First-principles data

We ran PBEsol on r2SCAN geometries on an extra Ru atom in amorphous sp²-bonded BN (charge -1, Fermi level at mid-gap, mean over cells' lowest sites) (remark: not checked against measurements; the glass is a bond-switching model; the glass settled further in some cells) and found that its solution energy (against bulk Ru) is 2.81 eV and its solution energy (against a free Ru atom) is -4.96 eV.
When Cu on N's site in VN [P-6m2] (rich limits set by the pure elements or spontaneous vacancies, ignoring other compounds) is calculated with r2SCAN meta-GGA (remark: not checked against measurements), the solution energy (V-rich, Cu from bulk Cu) is 6.19 eV and the solution energy (N-rich, Cu from bulk Cu) is 8.90 eV.
When the point defect F<sub>i</sub> in purple plague [Fm-3m] (most stable site, F taken from HF with release of H2) is calculated with PBEsol on rescaled r2SCAN geometries (remark: not checked against measurements), the solution energy (without zero-point energy) is 1.14 eV and the solution energy (with zero-point energy from r2SCAN) is 1.09 eV.
When the point defect Ni<sub>C</sub> in tantalum carbide [Fm-3m] (rich limits set by the pure elements or spontaneous vacancies, ignoring other compounds) is calculated with optB86b-vdW on r2SCAN geometries (remark: not checked against measurements), the solution energy (Ta-rich, Ni from bulk Ni) is 1.72 eV and the solution energy (C-rich, Ni from bulk Ni) is 2.31 eV.
We ran r2SCAN meta-GGA on the point defect H<sub>i</sub> in titanium aluminide [P4/mmm] (most stable site, H next to 2 Al and 4 Ti, H taken from H2 gas) (remark: not checked against measurements; run without spin, though r2SCAN would give the crystal moments) and found that its solution energy (without zero-point energy) is -0.11 eV and its solution energy (with zero-point energy) is -0.08 eV.
We ran r2SCAN+rVV10 on r2SCAN geometries on Y_i in amorphous Si<sub>3</sub>N<sub>4</sub> (charge +1, Fermi level at mid-gap, mean over cells' lowest sites) (remark: not checked against measurements; a learned potential made the glass; the guest binds to a flaw of the glass in some cells; the glass settled further in some cells) and found that its solution energy (against bulk Y) is -2.03 eV and its solution energy (against a free Y atom) is -6.37 eV.
We ran PBE0-D3(BJ) on r2SCAN+rVV10 geometries on one Ar atom in amorphous AlN network (at one cell's lowest site, centred 2.19 Å from the nearest atom of the undisturbed glass, closest contact Ar to N 2.46 Å) (remark: not checked against measurements; a learned potential made the glass) and found that its solution energy (from the free gas, negative if bound) is 3.13 eV.
When Cu_i in amorphous Si<sub>2</sub>N<sub>2</sub>O (charge +2, Fermi level at mid-gap, mean over cells' lowest sites) is calculated with PBEsol on r2SCAN geometries (remark: not checked against measurements; a learned potential made the glass; the guest binds to a flaw of the glass in some cells; the glass settled further in some cells), the solution energy (against bulk Cu) is 3.91 eV and the solution energy (against a free Cu atom) is -0.16 eV.
When a single In atom inserted into an amorphous SiCN:H network with 39 at.% H (charge +2, Fermi level at mid-gap, mean over cells' lowest sites) is calculated with DD-PBE0 on r2SCAN geometries (remark: not checked against measurements; the glass is a bond-switching model; charge or spin leaves the guest in some cells; the glass settled further in some cells), the solution energy (against a free In atom) is 1.62 eV.
We ran optB86b-vdW on r2SCAN geometries on Na replacing Sc in ScAl<sub>3</sub> [#221] (remark: not checked against measurements) and found that its solution energy (against bulk Na and bulk Sc) is 2.48 eV.
When Zn_i in amorphous Ti<sub>37</sub>Al<sub>27</sub>C<sub>36</sub> (relaxed from the largest voids, mean over sites) is calculated with r2SCAN meta-GGA (remark: not checked against measurements; a learned potential made the glass; the glass settled further at some sites), the solution energy (against bulk Zn) is 0.40 eV.
When Al_i in amorphous Si<sub>4</sub>O<sub>5</sub>N<sub>2</sub> (charge +1, Fermi level at mid-gap, mean over cells' lowest sites) is calculated with r2SCAN+rVV10 on r2SCAN geometries (remark: not checked against measurements; a learned potential made the glass), the solution energy (against bulk Al) is -0.14 eV and the solution energy (against a free Al atom) is -3.88 eV.